DFT results

We ran RPBE-D3//r2SCAN+rVV10 on Si0.5Ge0.5(100)-(2×1) with H-capped dimers (one H per dimer atom) and adsorbed H2S (coverage 0.82 per nm², intact) (remark: not checked against measurements; one random arrangement of the alloy) and found that its adsorption energy E_ads (negative = exothermic) is -0.22 eV.

We ran optB88-vdW//rev-vdW-DF2 on O2 adsorbed on Ni-terminated δ-Ni2Si(100) (axes b < a < c) (remark: the same calculation in rev-vdW-DF2 missed its lab check; some starts fell apart, so it may be short-lived) and found that its E_ads (negative if bound) is -1.85 eV and its formation energy ΔE_f with respect to gaseous H2O and H2 is 2.92 eV.

When HCl adsorbed on Ru(0001) with an Cl precoverage of 7.9 nm⁻² (1.02 nm² cell) is calculated with optB88-vdW//rev-vdW-DF2 (remark: the same calculation in rev-vdW-DF2 missed its lab check on clean surfaces), the E_ads (negative if bound) is -0.21 eV.

We ran r2SCAN+rVV10 on trisilylamine adsorbed on bare Cu2O(111) (coverage 0.81 per nm², intact) (remark: not checked against measurements; partly dissociated, with a bond stretched by over 18%; the surface is metastable, as it has a lower form; at best metastable, as a reacted form is lower in r2SCAN+rVV10) and found that its adsorption energy E_ads (negative = exothermic) is -1.65 eV.

When InMe3 adsorbed on Si(111), with one H on each top Si atom (coverage 0.87 per nm², intact) is calculated with CCSD(T)-corrected RPA+rSE//r2SCAN+rVV10 (remark: not checked against measurements), the adsorption energy E_ads (negative = exothermic) is -0.39 eV.

When BuOH adsorbed on amorphous Si2N2O with 1.7 NH2, 3.4 OH and 3.4 NH per nm² (coverage 0.85 per nm², intact) is calculated with RPBE-D3//r2SCAN+rVV10 (remark: not checked against measurements; one small patch, and a learned potential made the glass; the surface is metastable, as it has a lower form), the adsorption energy E_ads (negative = exothermic) is -1.01 eV.

When NH3 adsorbate on a fluorinated anatase TiO2(101) slab with 5.2 nm⁻² terminal F and 5.2 nm⁻² bridging F (coverage 0.86 per nm², intact) is calculated with ωB97M-V//r2SCAN+rVV10 (remark: not checked against measurements), the adsorption energy E_ads (negative = exothermic) is -0.70 eV.

We ran RPBE-D3//r2SCAN+rVV10 on MeNH2 adsorbed on β-Si3N4(0001) with 6.0 NH2 and 6.0 NH per nm² (coverage 0.67 per nm², intact) (remark: not checked against measurements) and found that its adsorption energy E_ads (negative = exothermic) is -0.36 eV.

We ran rev-vdW-DF2 on cyclo[CH2CH2CH2CH2CH2]* on Al/Ni-terminated NiAl(110) (remark: this method missed its lab check) and found that its E_ads (negative if bound) is -0.39 eV and its formation energy ΔE_f with respect to gaseous CH4 and H2 is 3.07 eV.

When Zn(C2H5)2 on C2H5/Mo(110) at a precoverage of 3.6 C2H5/nm² (1.12 nm² cell) is calculated with r2SCAN+rVV10//rev-vdW-DF2 (remark: the same calculation in rev-vdW-DF2 missed its lab check on clean surfaces; the layer rearranges into a higher form than its reference, and a lower one may exist; an adsorbed state may be short-lived), the E_ads (negative if bound) is -1.56 eV.

When hexafluoroacetylacetone (enol) adsorbed on bare bixbyite Y2O3(111) (coverage 0.52 per nm², intact) is calculated with rev-vdW-DF2//r2SCAN+rVV10 (remark: not checked against measurements; at best metastable, as a reacted form is lower in r2SCAN+rVV10), the adsorption energy E_ads (negative = exothermic) is -2.72 eV.

When cyclo[CH2CH2CH2CH2CHCH] adsorbed on N/Ti-terminated TiN(100) is calculated with optB88-vdW//rev-vdW-DF2 (remark: the same calculation in rev-vdW-DF2 missed its lab check), the E_ads (negative if bound) is -0.81 eV and the formation energy ΔE_f with respect to gaseous CH4 and H2 is 4.40 eV.

We ran RPBE-D3//r2SCAN+rVV10 on adsorbed H2Se on alpha-quartz SiO2(0001), 9.7 geminal SiOH/nm² (coverage 0.70 per nm², intact) (remark: the same calculation in r2SCAN+rVV10 missed its lab check) and found that its adsorption energy E_ads (negative = exothermic) is -0.23 eV.

We ran rev-vdW-DF2 on Ti(N(CH3)2)4 adsorbed on Si-terminated C54-TiSi2(111) (remark: this method missed its lab check) and found that its E_ads (negative if bound) is -1.86 eV and its formation energy ΔE_f with respect to solid titanium and gaseous CH4, NH3 and H2 is 3.95 eV.

When PH3 on an isolated monolayer of MoS2 (coverage 0.72 per nm², intact) is calculated with r2SCAN+rVV10 (remark: not checked against measurements), the adsorption energy E_ads (negative = exothermic) is -0.18 eV.

We ran HSE06-D3//r2SCAN+rVV10 on Sr(C5Me5)2 adsorbed on hydroxylated α-Al2O3(0001), with 15.3 bridging OH per nm² (coverage 0.73 per nm², intact) (remark: not checked against measurements) and found that its adsorption energy E_ads (negative = exothermic) is -1.26 eV.

When HCl adsorbed on fluorinated hexagonal La2O3(0001), with 15.0 F per nm² (coverage 0.83 per nm², intact) is calculated with HSE06-D3//r2SCAN+rVV10 (remark: not checked against measurements; one of several forms of this termination; the surface is metastable, as it has a lower form; at best metastable, as a reacted form is lower in r2SCAN+rVV10), the adsorption energy E_ads (negative = exothermic) is -0.42 eV.

When SiBr2 on Si-terminated TiSi(210) (b < c < a setting) is calculated with r2SCAN+rVV10//rev-vdW-DF2 (remark: the same calculation in rev-vdW-DF2 missed its lab check), the E_ads (negative if bound) is -2.84 eV and the reaction energy to form it from the gases HBr, SiH4 and H2 is -2.78 eV.

When SiCl3F adsorption on Si-terminated MnP-type RhSi(011), axes ordered b < a < c is calculated with rev-vdW-DF2 (remark: this method missed its lab check), the E_ads (negative if bound) is -0.42 eV and the formation energy ΔE_f with respect to gaseous HF, SiH4, HCl and H2 is -4.06 eV.

When WO2Cl/W(110) is calculated with r2SCAN+rVV10//rev-vdW-DF2 (remark: the same calculation in rev-vdW-DF2 missed its lab check), the E_ads (negative if bound) is -5.78 eV and the formation energy ΔE_f with respect to solid tungsten and gaseous HCl, H2O and H2 is -3.78 eV.

We ran ωB97M-V//r2SCAN+rVV10 on AlMe2(OiPr) adsorbed on fluorinated wurtzite ZnO(10-10), with 11.9 F per nm² (coverage 0.75 per nm², intact) (remark: not checked against measurements; counts from the monomer, though the vapour can be largely dimers; the surface is metastable, as it has a lower form; at best metastable, as a reacted form is lower in r2SCAN+rVV10; a bond of the surface opens) and found that its adsorption energy E_ads (negative = exothermic) is -2.61 eV.

We ran rev-vdW-DF2//r2SCAN+rVV10 on SiH4 adsorbed on bare GaSb(110) (coverage 0.63 per nm², intact) (remark: the same calculation in r2SCAN+rVV10 missed its lab check) and found that its adsorption energy E_ads (negative = exothermic) is -0.27 eV.

When Si2H6 on the SiCl-modified CoSi2(111) slab (silicon termination, initial SiCl surface density 5.4 per nm²) (1.12 nm² cell) is calculated with rev-vdW-DF2 (remark: this method missed its lab check on clean surfaces), the E_ads (negative if bound) is -0.48 eV and the shift in adsorption energy vs. the clean surface (positive if weaker) is -0.13 eV.

We ran RPBE-D3//r2SCAN+rVV10 on BCl3 adsorbed on hydroxylated m-ZrO2(-111), 4.5 bridging OH nm⁻² (coverage 0.75 per nm², intact) (remark: not checked against measurements; a bond of the surface opens) and found that its adsorption energy E_ads (negative = exothermic) is -2.00 eV.

When CH4 adsorbed on Si-terminated ZrSi2(021) (axes c < a < b) is calculated with r2SCAN+rVV10//rev-vdW-DF2 (remark: the same calculation in rev-vdW-DF2 missed its lab check), the E_ads (negative if bound) is -0.13 eV.

When HI/Co(0001) is calculated with optB88-vdW//rev-vdW-DF2 (remark: the same calculation in rev-vdW-DF2 missed its lab check), the E_ads (negative if bound) is -0.57 eV.

We ran rev-vdW-DF2 on Hhfac adsorbed on Cu(111) (Hhfac: hexafluoroacetylacetone (enol)) (remark: this method missed its lab check) and found that its E_ads (negative if bound) is -0.47 eV and its formation energy ΔE_f with respect to gaseous H2O, CH4, HF and H2 is 9.28 eV.

When CH3/Ni(111) is calculated with RPBE//rev-vdW-DF2 (remark: the same calculation in rev-vdW-DF2 missed its lab check), the E_ads (negative if bound) is -1.49 eV and the formation energy ΔE_f with respect to gaseous CH4 and H2 is 0.88 eV.

We ran rev-vdW-DF2 on MoOBr3 adsorbed on Si-terminated t-MoSi2(112) (remark: this method missed its lab check; some starts fell apart, so it may be short-lived) and found that its E_ads (negative if bound) is -3.69 eV and its formation energy ΔE_f with respect to solid molybdenum and gaseous HBr, H2O and H2 is -4.38 eV.

We ran optB88-vdW//rev-vdW-DF2 on SiH3OCH(CH2N(CH3)2)(CH3) on the NiSi(111) surface terminated by both Ni and Si (remark: the same calculation in rev-vdW-DF2 missed its lab check; some starts fell apart, so it may be short-lived) and found that its E_ads (negative if bound) is -1.23 eV and its formation energy against CH4(g), NH3(g), H2O(g), SiH4(g) and H2(g) is 2.50 eV.

When H2/Rh(111) with 2.5 acac nm⁻² preadsorbed (1.57 nm² cell, acac: acetylacetonate) is calculated with r2SCAN+rVV10//rev-vdW-DF2 (remark: the same calculation in rev-vdW-DF2 missed its lab check on clean surfaces; the slab's lower magnetic state isn't used), the E_ads (negative if bound) is -0.52 eV.

When acetic acid adsorbed on fluorinated β-Ga2O3(010), with 2.9 terminal F and 8.7 bridging F per nm² (coverage 0.73 per nm², intact) is calculated with HSE06-D3//r2SCAN+rVV10 (remark: not checked against measurements; the surface is metastable, as it has a lower form), the adsorption energy E_ads (negative = exothermic) is -1.71 eV.